Simulation summary

NbO₂ (niobium oxide) (Pbcn), lattice parameters set to TiO₂ values
functional: GGA-PBE
density of states within about 0.4 eV of the Fermi level: 0.563 states/eV per atom

NbWHf₂Ge₈ (niobium tungsten hafnium germanide) (Pmmm)
functional: AM05
density of states within about 0.4 eV of the Fermi level: 0.404 states/eV per atom

Al₃B₅N₈ (P3m1), at 2 GPa
functional: PBE+D3(BJ)
density of states within about 0.4 eV of the Fermi level: 0.176 states/eV per atom

Nb₃WO₈ (niobium tungsten oxide) (Cmmm), (010) plane strained biaxially by +2%
functional: r2SCAN meta-GGA
density of states within about 0.4 eV of the Fermi level: 0.435 states/eV per atom
energy relative to the unstrained cell: 16.60 meV/atom
mean in-plane stress, positive in tension: 11.23 GPa

FeMgO2 (C2/m)
functional: revPBE
remark: not the ground state; doubtful
density of states within about 0.4 eV of the Fermi level: 0.565 states/eV per atom

Hf₃Nb₅N₈ (hafnium niobium nitride) (Fmm2), (001) plane strained biaxially by -3%
functional: GGA-PBEsol
remark: doubtful: the average over energy may be far from the value at the Fermi level itself, and can even change the other way
density of states within about 0.4 eV of the Fermi level: 0.325 states/eV per atom

ordered Hf₀.₂₅Ti₀.₇₅Si₂ (C222), (001) plane strained biaxially by -1%
functional: DFT-LDA
density of states within about 0.4 eV of the Fermi level: 0.327 states/eV per atom
energy relative to the unstrained cell: 3.764 meV/atom
mean in-plane stress, positive in tension: -4.021 GPa

ZrTi₄Nb₃N₈ (zirconium titanium niobium nitride) (R3m), at 20 GPa
functional: MS2
density of states within about 0.4 eV of the Fermi level: 0.367 states/eV per atom

CHf₃N₅W₃ (P3m1)
functional: GGA-PBEsol
density of states within about 0.4 eV of the Fermi level: 0.422 states/eV per atom

MnFe2Pd2Ni7 (Pmm2), +1.6% uniaxial strain along [010]
functional: TPSS
density of states within about 0.4 eV of the Fermi level: 0.712 states/eV per atom
spin polarisation near the Fermi level: -47.26 %
largest spin moment on one atom: 3.631 μB

Ta₃Al₃C₅ (tantalum aluminum carbide) (P6₃/mmc), at 10 GPa
functional: GGA-PBEsol
density of states within about 0.4 eV of the Fermi level: 0.242 states/eV per atom

V₂NbMoO₈ (vanadium niobium molybdenum oxide) (Cmmm), under uniaxial strain of +1.6% in the [001] direction
functional: GGA-PBEsol
density of states within about 0.4 eV of the Fermi level: 0.527 states/eV per atom
spin polarisation near the Fermi level: 47.22 %
largest spin moment on one atom: 1.340 μB
energy relative to the unstrained cell: 2.034 meV/atom
uniaxial stress, positive in tension: 3.913 GPa

NbVO₄ (niobium vanadium oxide) (I4₁md), under uniaxial strain of -1.5% in the [001] direction
functional: GGA-PBEsol
density of states within about 0.4 eV of the Fermi level: 0.400 states/eV per atom
spin polarisation near the Fermi level: 68.04 %
largest spin moment on one atom: 1.265 μB
energy relative to the unstrained cell: 2.155 meV/atom
uniaxial stress, positive in tension: -4.414 GPa

C₉Si₃Sn₄ (P3m1)
functional: rev-vdW-DF2
density of states within about 0.4 eV of the Fermi level: 0.161 states/eV per atom

HfWN2 (P3m1)
functional: r2SCAN meta-GGA
density of states within about 0.4 eV of the Fermi level: 0.301 states/eV per atom

CoNi3Si4 (Pmc21), +2.4% biaxial strain in the (001) plane
functional: GGA-PBE
density of states within about 0.4 eV of the Fermi level: 0.321 states/eV per atom
energy relative to the unstrained cell: 8.745 meV/atom
mean in-plane stress, positive in tension: 4.947 GPa